Computed values

At the DFT (r2SCAN) level, AuHo₂ in Pnma shows a holmium 5d density of states at the Fermi energy per eV per holmium atom of 0.95 and a gold 5d density of states at the Fermi energy per eV per gold atom of 0.080.
According to DFT (r2SCAN), BiZn₂Pd₅Ca₂ in P4/mbm has an electronic DOS at the Fermi energy of 0.21 per eV per atom.
According to DFT (r2SCAN), Li₉NS₃ in Pm-3m has a K/G of 1.17, a longitudinal acoustic velocity of 7.86 km s⁻¹, a transverse sound velocity of 4.97 km s⁻¹, an average sound speed v_avg of 5.47 km s⁻¹, a Debye temp. of 698 K and a minimal lattice thermal conductivity (k_min) of 1.8 W/(m K).
According to DFT (r2SCAN), Al₂InZr₂ in P4/mbm has a formation energy from the elements of -0.44 eV atom⁻¹.